Cu6FeO8 (Fm-3m) by r2SCAN => maximum atomic magnetic moment μ_max 3.98 μ_B, volume magnetization μ_0M 0.25 T, absolute DOS spin polarization at E_F 16 %, energetic preference for ferromagnetism over the lowest-lying alternative ordering 34 meV per magnetic atom